First-principles data

Crystal  Space group  System  Theory  Remark  Result
aniline adsorbed on fluorinated bixbyite Y2O3(111), with 3.1 bridging F per nm²  -  coverage 0.52 per nm², intact  ωB97M-V//r²SCAN+rVV10  not checked against measurements  adsorption energy (negative if bound) -1.86 eV
wurtzite CdSe  -  C substitutional on Se (C(Se))  DD-RSH-CAM  -  FWHM at 300 K of the luminescence from hole capture by a centre of charge -1 0.39 eV
an adlayer of NH on Al-terminated Al3Ta(110)  -  1.4 nm² cell  rev-vdW-DF2  not checked against measurements; lies above a mixture of thinner and denser layers in rev-vdW-DF2  E_f per adsorbate at 6.5 nm⁻² (average, referenced to NH3(g) and H2(g)) -0.66 eV
α-Al2O3  R-3c  N on O's site next to a vacancy of O, charge -1, atom: Al with 4 O at 1.86 to 2.02 Å and 1 N at 1.88 Å, 1.9 Å from the defect  PBEsol ΔSCF on r²SCAN geometries  such values missed their lab check, which had only other elements  Al 2p BE shift vs. pristine crystal -1.21 eV
hexagonal La2O3  P-3m1  Al substitutional on La (Al(La)), charge +1, spin 1/2, about Cs symmetry  DD-PBE0 on HSE06 geometries  -  total spin-up minus spin-down population of the Al atoms 0.00 electrons; total spin-up minus spin-down population of the La atoms -0.01 electrons; total spin-up minus spin-down population of the O atoms 1.01 electrons
AlMe2Cl adsorbed on hydroxylated monoclinic ZrO2(-111), with 4.5 bridging OH per nm²  -  coverage 0.75 per nm², intact  RPA@PBEsol//r²SCAN+rVV10  not checked against measurements; partly dissociated, with a bond stretched by over 18%; counts from the monomer, though the vapour can be largely dimers; a bond of the surface opens  adsorption energy (negative if bound) -2.50 eV
amorphous In-Ga-Zn oxide (In:Ga:Zn = 2:1:1)  -  O atom (of those within 4 Å) whose 1s level changes most at an O vacancy (charge 0)  LAK ΔSCF on r²SCAN geometries  not checked against measurements; a learned potential made the glass; some sites may ionize in a larger cell; some sites include a lasting rearrangement of the glass  ΔEB(O 1s) averaged over the 4 sites with a first coordination shell of 2 In and 1 Zn, measured from the mean O value in the film without defects -0.50 eV
low-density a-InGaZnO4 (ρ = 4.75 g/cm³)  -  Ga atom (bonded to 4 O at 1.81 to 1.86 Å), defect-free, quenched sample 5  r2SCAN  such values missed their lab check; a learned potential made the glass  C_Q(⁷¹Ga) 14.7 MHz; quadrupolar asymmetry parameter ηQ 0.39
zinc-blende GaP  F-43m  C on P's site, charge -1  HSE06  -  shortest C–Ga distance around C (×4) 2.04 Å; force constant k of the C–Ga stretch (4 nearest Ga atoms) 7.4 eV/Å²
amorphous SiO2 film surface with an areal OH density of 4.1/nm²  -  trichloro(propyl)silane adsorbed, 1.45 nm² cell  rev-vdW-DF2//r²SCAN+rVV10  not checked against measurements; one patch of a glass that a learned potential made; the slab has a lower form  molecular E_ads, negative for exothermic adsorption -0.78 eV
Si/Ti-terminated Ti5Si3(0001) with one Ti atom 3.8 Å below the surface replaced by B  -  B relaxes off the site  r²SCAN+rVV10 on rescaled rev-vdW-DF2 geometries  the same calculation in rev-vdW-DF2 missed its lab check on pure metals; the slab may have a lower magnetic state  ΔE for host + BH3(g) → host with B in place of one Ti + 3/2 H2(g) + Ti(s) 2.20 eV
a-In-Zn-O (cation ratio In:Zn = 1:1)  -  O atom (bonded to 3 In and 1 Zn; 2.90 Å from the defect) at an O vacancy (charge 0; the missing O was bonded to 3 In and 1 Zn; nearest metals In at 2.0 Å, In at 2.4 Å, Zn at 2.6 Å, In at 2.8 Å and Zn at 3.4 Å)  HSE06 on r²SCAN geometries  such values missed their lab check; a learned potential made the glass  ¹⁷O quadrupole coupling C_Q (eQV_zz/h) -1.67 MHz
gas-phase dissociative ionization e⁻ + GaMe3(NH3) → GaMe3⁺ + NH3 + 2 e⁻  -  -  PBE0-D3(BJ)//ωB97X-D3(BJ)  not checked against measurements  thermochemical threshold Eth(0 K) 9.11 eV
the gas-phase dissociative ionization e⁻ + SiH(OEt)3 → SiH(OEt)2 + OEt⁺ (rearranged) + 2 e⁻  -  -  B2GP-PLYP-D3(BJ)//ωB97X-D3(BJ)  not checked against measurements  thermochemical threshold Eth(0 K) 11.49 eV
sublimation of W2Br8S2  -  molecular crystal, space group P21/c, 2 formula units per primitive cell  r²SCAN+rVV10//rev-vdW-DF2  the same calculation in rev-vdW-DF2 missed its lab check on differences between like compounds  static-lattice sublimation energy 163.1 kJ/mol; ΔH_sub(298 K) 158.1 kJ/mol
adsorbate-free Ir(111)  -  surface Ir atom (bonded to 9 Ir, and to N of the adsorbate; 0.1 Å above the adsorbate-free surface's top heavy atom) beside intact adsorbed NMe3, coverage 0.98 per nm²  r²SCAN ΔSCF on r²SCAN+rVV10 geometries  its lab check passed, but had no case like this  Fermi-referenced Ir 4f7/2 XPS binding energy calibrated to a single measured peak 60.63 eV; ΔBE(Ir 4f7/2) vs. the substrate peak -0.18 eV; initial-state contribution to the Ir 4f7/2 core-level shift relative to the substrate peak -0.26 eV; final-state (screening) contribution to the Ir 4f7/2 binding energy shift from the substrate line 0.08 eV